First-principles data

HSE06 ΔSCF on r²SCAN+rVV10 geometries run on α-cristobalite SiO2(101) with 4.9 single silanols per nm², C atom (in C6H18ClGaSbSi2; bonded to 3 H and Si; one of 6 alike) of the adsorbed product of the step O-GaCl2* + Sb(SiMe3)3 → O-GaCl(Sb(SiMe3)2)* + SiMe3Cl (earlier: GaCl3 monomer binds at O-H and loses Cl as HCl), coverage 0.61 per nm² (remark: its lab check passed, but had no case like this; the product may have lower forms; less sure, as electrons probably drifted into a level that the hole pulls down) finished: core-level C 1s binding energy (from the vacuum level of the adsorbate-free surface, calibrated to one measured line) = 289.62 eV
HSE06 ΔSCF on r²SCAN+rVV10 geometries run on bare monoclinic HfO2(001), C atom (in C5HF6O2; bonded to O and 2 C) of reacted hexafluoroacetylacetone (enol) (split into C5HF6O2 (on Hf and O) and H (on O)), coverage 0.95 per nm² (remark: its lab check passed, but had no case like this; the surface is metastable, as it has a lower form; other products may be lower) finished: core-level C 1s binding energy (from the vacuum level of the adsorbate-free surface, calibrated to one measured line) = 291.80 eV
r²SCAN ΔSCF on r²SCAN+rVV10 geometries run on hydroxylated α-Al2O3(0001), with 15.3 bridging OH per nm², C atom (in C8H17Cu2N2; bonded to 3 H and C; C-C 1.51 Å) of the adsorbed product of the step O-H* + [Cu(iPr-amd)]2 → O-Cu2(iPr-amd)* + HiPr-amd (iPr-amd = N,N'-diisopropylacetamidinato), coverage 0.73 per nm² (remark: its lab check passed, but had no case like this; the product may have lower forms) finished: core-level C 1s binding energy (from the vacuum level of the adsorbate-free surface, calibrated to one measured line) = 289.83 eV
r²SCAN ΔSCF on r²SCAN+rVV10 geometries run on β-Si3N4(0001) with 6.0 NH2 and 6.0 NH per nm², C atom (in C8H20N3W; bonded to 3 H and C; one of 6 alike) of the adsorbed product of the step N-W(NtBu)2(NMe2)* + NH3 → N-W(NtBu)2(NH2)* + HNMe2 (earlier: W(NtBu)2(NMe2)2 binds at N-H and loses NMe2 as HNMe2), coverage 0.67 per nm² (remark: its lab check passed, but had no case like this; the product may have lower forms) finished: core-level C 1s binding energy (from the vacuum level of the adsorbate-free surface, calibrated to one measured line) = 288.94 eV